With HSE, we obtain for CsPdCl3 (C2/m) a lowest optical phonon frequency at Γ (imaginary shown as negative) of 19.23 cm⁻¹.